m-phase ZrO2 (P21/c) with a titanium content of 6.25% of all cations, in-plane lattice fixed to the polar phase's (001) plane at +1% biaxial strain, most stable orientation of this phase, one Zr30Ti2O64 special quasirandom structure | r²SCAN+rVV10 | mean Born effective charge of Ti: 5.13 e | mean Born effective charge of Zr: 5.31 e | mean Born effective charge of O: -2.65 e
titanium-doped tetragonal-phase ZrO2 (P42/nmc), doping level 6.25% of cation sites, zero pressure, one Zr30Ti2O64 SQS | r²SCAN+rVV10 (remark: the cell is held, and may deform if free) | mean Born effective charge of Ti: 5.11 e | mean Born effective charge of Zr: 5.46 e | mean Born effective charge of O: -2.72 e
titanium-doped tetragonal-phase HfO2 (P42/nmc), doping level 6.25% of cation sites, in-plane lattice fixed to the polar phase's (111) plane at -1% biaxial strain, most stable orientation of this phase, one Hf30Ti2O64 special quasirandom structure | r²SCAN+rVV10 (remark: the tetragonal cell is distorted, and is tetragonal only on average) | mean Born effective charge of Ti: 5.06 e | mean Born effective charge of Hf: 5.24 e | mean Born effective charge of O: -2.61 e
tetragonal (P42/nmc) Hf0.5Zr0.5O2 with Ti on 18.8% of the cation sites, stress-free, one quasi-random Hf13Zr13Ti6O64 cell | r²SCAN+rVV10 (remark: the tetragonal cell is distorted, and is tetragonal only on average; the cell is held, and may deform if free) | mean Born effective charge of Ti: 5.31 e | mean Born effective charge of Hf: 5.34 e | mean Born effective charge of Zr: 5.39 e | mean Born effective charge of O: -2.68 e
m-phase HfO2 (P21/c) with a titanium content of 6.25% of all cations, zero pressure, one Hf30Ti2O64 SQS | r²SCAN+rVV10 | mean Born effective charge of Ti: 5.08 e | mean Born effective charge of Hf: 5.16 e | mean Born effective charge of O: -2.58 e
Ti-doped polar orthorhombic ZrO2 (Pca2₁) with Ti on 12.5% of cation sites, (111)-oriented film at 0% biaxial strain, single Zr28Ti4O64 special quasirandom structure | r²SCAN+rVV10 | mean Born effective charge of Ti: 5.35 e | mean Born effective charge of Zr: 5.42 e | mean Born effective charge of O: -2.70 e
m-phase Hf0.5Zr0.5O2 (P21/c) with a titanium content of 6.25% of all cations, in-plane lattice fixed to the polar phase's (001) plane at +1% biaxial strain, most stable orientation of this phase, one Hf15Zr15Ti2O64 special quasirandom structure | r²SCAN+rVV10 | mean Born effective charge of Ti: 5.08 e | mean Born effective charge of Hf: 5.20 e | mean Born effective charge of Zr: 5.27 e | mean Born effective charge of O: -2.61 e
Ti-doped polar orthorhombic HfO2 (Pca2₁) with Ti on 12.5% of cation sites, (001)-oriented film at +2% biaxial strain, single Hf28Ti4O64 special quasirandom structure | r²SCAN+rVV10 | mean Born effective charge of Ti: 5.32 e | mean Born effective charge of Hf: 5.26 e | mean Born effective charge of O: -2.63 e
wurtzite Al0.67Sc0.33N co-doped with Zn (2.08% of cation sites) and Ti (2.08% of cation sites), zero pressure, one Al30Sc16TiZnN48 SQS | r²SCAN+rVV10 | mean Born effective charge of Ti (perpendicular to c): 3.47 e | mean Born effective charge of Ti (along c): 4.20 e | mean Born effective charge of N (perpendicular to c): -2.77 e | mean Born effective charge of N (along c): -2.96 e
m-phase ZrO2 (P21/c) with a titanium content of 18.8% of all cations, zero pressure, one Zr26Ti6O64 SQS | r²SCAN+rVV10 | mean Born effective charge of Ti: 5.13 e | mean Born effective charge of Zr: 5.37 e | mean Born effective charge of O: -2.66 e
tetragonal (P42/nmc) ZrO2 with Ti on 3.12% of the cation sites, stress-free, one quasi-random Zr31TiO64 cell | r²SCAN+rVV10 | mean Born effective charge of Ti: 5.02 e | mean Born effective charge of Zr: 5.46 e | mean Born effective charge of O: -2.72 e
Ti-doped polar orthorhombic HfO2 (Pca2₁) with Ti on 12.5% of cation sites, zero pressure, one Hf28Ti4O64 SQS | r²SCAN+rVV10 | mean Born effective charge of Ti: 5.23 e | mean Born effective charge of Hf: 5.26 e | mean Born effective charge of O: -2.63 e
titanium-doped tetragonal-phase ZrO2 (P42/nmc), doping level 37.5% of cation sites, zero pressure, one Zr20Ti12O64 SQS | r²SCAN+rVV10 (remark: the tetragonal cell is distorted, and is tetragonal only on average) | mean Born effective charge of Ti: 5.50 e | mean Born effective charge of Zr: 5.54 e | mean Born effective charge of O: -2.76 e